Calculated properties

| formula | case | theory | remark | result |
|---|---|---|---|---|
| O(2×2)/Ru(0001) surface with hcp-site O at 1/4 ML coverage | surface Ru atom (bonded to 9 Ru, and to O and C of the adsorbate; 1.2 Å below the adsorbate-free surface's top heavy atom; one of 3 alike) beside intact adsorbed tricarbonyl(1,3-cyclohexadiene)ruthenium, coverage 0.99 per nm² | RPBE ΔSCF on r2SCAN+rVV10 geometries | its lab check passed, but had no case like this | BE(Ru 3d5/2) relative to the Fermi edge with single-line experimental calibration 279.84 eV; Ru 3d5/2 binding energy shift relative to the substrate peak -0.15 eV |
| pristine RuAl (110) facet | surface Ru atom (bonded to 6 Al and 4 Ru, and to F of the adsorbate; level with the adsorbate-free surface's top heavy atom) beside reacted XeF2 (split into Xe (on Ru), F (on Al) and F (on Al and Ru)), coverage 1.00 per nm² | r2SCAN ΔSCF on r2SCAN+rVV10 geometries | its lab check passed, but had no case like this; its calibration, in a metal, may not carry over; other products may be lower | BE(Ru 3d5/2) relative to the Fermi edge with single-line experimental calibration 278.52 eV |